Computed values

formula & symmetry & theory & average interband ε₂ between 800 and 2500 nm \\
\hline
orthorhombic Rh6SiB2 & Immm & DFT (r2SCAN) & 53 \\
monoclinic RuAl4 & Cm & DFT (r2SCAN) & 32 \\
orthorhombic YCo2SnC & Cmcm & DFT (r2SCAN) & 25 \\
tetragonal ZrTcSb & I4/mmm & DFT (r2SCAN) & 20 \\